DFT results

orthorhombic TiNb₂Al₉ [Fmmm, orthorhombic]
functional: r2SCAN
ΔHf: -0.47 eV per atom

hexagonal WAl [P-6m2, hexagonal]
functional: LDA
density of electronic states g(E) within roughly 0.2 eV on either side of the Fermi level: 0.609 states/eV per atom
average Fermi velocity: 6.425 10⁵ m/s

monoclinic YSc₂Rh₃Ni₆ [C2/m, monoclinic]
functional: r²SCAN+rVV10
ΔHf: -0.41 eV per atom

tetragonal YZr₂Cu [P4mm, tetragonal]
functional: PBEsol
ρ0λ within the basal plane: 10.33 10⁻¹⁶ Ω m²
ρ0 × λ (∥ c): 25.32 10⁻¹⁶ Ω m²
νH: 0.294
longitudinal sound speed in the polycrystalline material: 4.505 km s⁻¹
polycrystalline transverse sound velocity: 2.432 km s⁻¹
Debye characteristic temperature from elastic data: 291.6 K

Co4GaAl2Sn [Pmmm]
functional: PBEsol
magnetization M: 0.19 μ_B/atom

tetragonal MgAg₂SiS₄ [I-42m, tetragonal]
functional: PBEsol
single-crystal elastic constant C33: 84.17 GPa
single-crystal elastic constant C44: 23.83 GPa
νH: 0.378
longitudinal sound speed in the polycrystalline material: 4.858 km s⁻¹
polycrystalline transverse sound velocity: 2.151 km s⁻¹
Debye characteristic temperature from elastic data: 261.6 K

rhombohedral RbNa₄AuP₂ [R-3m, rhombohedral]
functional: HSE06
calculated smallest valence-to-conduction band gap at the same k-point: 1.387 eV

tetragonal In₂CS [I-42d, tetragonal]
functional: DD-r²SCANH
calculated smallest valence-to-conduction band gap at the same k-point: 1.589 eV

rhombohedral Pt₄Ag [R-3m, rhombohedral]
functional: PET-OMat-S (machine-learned potential)
remark: without LO-TO splitting
ω_max(Γ): 174 1/cm

orthorhombic AuInPd₂ [Pmm2, orthorhombic]
functional: HSE06
remark: without LO-TO splitting
ω_max(Γ): 175 1/cm

hexagonal TaRu₃ [P6₃/mmc, hexagonal]
functional: r2SCAN
mean atomic volume: 14.5 Å^3/atom

Heusler MgNi₂In
functional: r2SCAN
mean atomic volume: 14.3 Å^3/atom

tetragonal TaAu₄ [I4/m, tetragonal]
functional: PET-OMat-S (machine-learned potential)
remark: without LO-TO splitting
ω_max(Γ): 139 1/cm

La2FeZnO6 [R-3], at 5 GPa
functional: HSE06
magnetization M: 0.20 μ_B/atom

tetragonal SnSi₂ [I4₁/amd, tetragonal], (001) in-plane biaxial strain of -1.5%
functional: r2SCAN
mean atomic volume: 24.1 Å^3/atom

monoclinic La₄Se₃SCl₄ [Pm, monoclinic]
functional: SevenNet-l3i5 (machine-learned potential)
compression modulus: 59 GPa